PET-OMat-S (machine-learned potential) run on SnSi5C6 (P3m1) finished: lowest ω_opt(Γ) (< 0 if imaginary) = 93.24 cm-1
PBEsol+D3(BJ) run on tellurium-I, (0001)-plane biaxial strain: +2%, cell clamped out of plane finished: lowest ω_opt(Γ) (< 0 if imaginary) = 80.46 cm-1
MACE-MPA-0 (machine-learned potential) run on PtCuAl (Fmmm) finished: lowest ω_opt(Γ) (< 0 if imaginary) = 38.77 cm-1
DFT (PBE) run on AuZn3 (Pm-3m) finished: lowest ω_opt(Γ) (< 0 if imaginary) = 90.88 cm-1
DFT (PBEsol) run on Cd7Si (P4/mmm) finished: lowest ω_opt(Γ) (< 0 if imaginary) = 28.37 cm-1
DFT (PBEsol) run on ordered Hf0.5Zr0.5C (P4/mmm), [001] axis strained by -3.6%, remaining dimensions unchanged finished: lowest ω_opt(Γ) (< 0 if imaginary) = 201.6 cm-1
DFT (PBEsol) run on ordered Mg0.5Zn0.5O (Pmc2_1), [100] axis strained by +1.6%, remaining dimensions unchanged finished: lowest ω_opt(Γ) (< 0 if imaginary) = 100.3 cm-1
DFT (PBEsol) run on NaSnN (P6_3mc), -1% uniaxial strain parallel to [0001] finished: lowest ω_opt(Γ) (< 0 if imaginary) = 40.29 cm-1, average ε∞ = 8.380, zero-frequency electronic refractive index (directional average) = 2.895
SevenNet-0+D3(BJ) (machine-learned potential) run on ordered In0.5Ga0.5Se0.5Te0.5 (R3m), (0001) in-plane biaxial strain of -3% finished: lowest ω_opt(Γ) (< 0 if imaginary) = 29.22 cm-1
DFT (PBEsol) run on MgScGaSnN4 (Pm) finished: lowest ω_opt(Γ) (< 0 if imaginary) = 100.2 cm-1
rev-vdW-DF2 run on platinum diselenide (P-3m1), in the SnSe2 lattice finished: lowest ω_opt(Γ) (< 0 if imaginary) = 161.4 cm-1
DFT (PBE) run on NbCu (P6_3/mmc) finished: lowest ω_opt(Γ) (< 0 if imaginary) = 132.8 cm-1
DFT (PBEsol) run on ordered Ge0.75Si0.25 (P-4m2) finished: lowest ω_opt(Γ) (< 0 if imaginary) = 68.73 cm-1
MACE-MPA-0 (machine-learned potential) run on CeCo2GeSi (I4mm) finished: lowest ω_opt(Γ) (< 0 if imaginary) = 114.1 cm-1
PET-OMAD-S (machine-learned potential) run on GePbCSn (R3m) finished: lowest ω_opt(Γ) (< 0 if imaginary) = 32.84 cm-1
DFT (PBEsol) run on alpha-HAlO2 finished: lowest ω_opt(Γ) (< 0 if imaginary) = 175.4 cm-1, average ε∞ = 3.131, zero-frequency electronic refractive index (directional average) = 1.770 [experiment: refractive index = 1.75 (diaspore, at 589 nm)]
PET-OMat-S (machine-learned potential) run on ThRu2Ge2 (I4/mmm) finished: lowest ω_opt(Γ) (< 0 if imaginary) = 81.55 cm-1
PET-OMAD-S (machine-learned potential) run on Al2PAs (Cm) finished: lowest ω_opt(Γ) (< 0 if imaginary) = 71.04 cm-1
r2SCAN+rVV10 run on CdI2-type hafnium diselenide, [11-20]–[0001] shear strain: +1.5% finished: lowest ω_opt(Γ) (< 0 if imaginary) = 105.0 cm-1
PBE+D3(BJ) run on AlBN2 (P-6m2) finished: lowest ω_opt(Γ) (< 0 if imaginary) = -48.62 cm-1
MACE-MPA-0 (machine-learned potential) run on BeSeO4 (I-4) finished: lowest ω_opt(Γ) (< 0 if imaginary) = 168.0 cm-1
rev-vdW-DF2 run on cadmoselite (cadmium selenide), +2% uniaxial strain parallel to [0001] finished: lowest ω_opt(Γ) (< 0 if imaginary) = 37.54 cm-1
DFT (PBEsol) run on KMgScN2 (P-4m2), [001] axis strained by +2.4%, remaining dimensions unchanged finished: lowest ω_opt(Γ) (< 0 if imaginary) = 46.18 cm-1
PBE+D3(BJ) run on CaCdCl4 (C2/m) finished: lowest ω_opt(Γ) (< 0 if imaginary) = 54.70 cm-1
GFN1-xTB (tight binding) run on In4Al2P5Sb (Cm) finished: lowest ω_opt(Γ) (< 0 if imaginary) = -37.03 cm-1
SevenNet-0 (machine-learned potential) run on Pd3Au2NiSn2 (Pmm2) finished: lowest ω_opt(Γ) (< 0 if imaginary) = 20.08 cm-1
optB88-vdW run on CdAl (R-3m) (remark: doubtful: the k-mesh, or the interpolation on it, may be too coarse) finished: lowest ω_opt(Γ) (< 0 if imaginary) = 38.53 cm-1
DFT-LDA run on graphite (carbon) (P6_3/mmc), (0001) in-plane biaxial strain of +0.5% finished: lowest ω_opt(Γ) (< 0 if imaginary) = 44.18 cm-1
DFT (PBE) run on alumina (Pnnm), at a pressure of 8 GPa finished: lowest ω_opt(Γ) (< 0 if imaginary) = 41.14 cm-1, average ε∞ = 2.824, zero-frequency electronic refractive index (directional average) = 1.681 [experiment: Al2O3 (phase not stated) at ambient pressure: electronic permittivity = 3.13, refractive index = 1.76 (at 760 nm)]
DFT (PBEsol) run on Sb2SeTe2, isolated sheet, both in-plane lattice constants changed by +2.25% finished: lowest ω_opt(Γ) (< 0 if imaginary) = 48.99 cm-1
SevenNet-l3i5 (machine-learned potential) run on Hf2N (P42/mnm), +3.6% biaxial strain in the (001) plane, other dimensions held finished: lowest ω_opt(Γ) (< 0 if imaginary) = 30.05 cm-1
MACE-MPA-0 (machine-learned potential) run on InAlSe3 (R-3c) finished: lowest ω_opt(Γ) (< 0 if imaginary) = -75.03 cm-1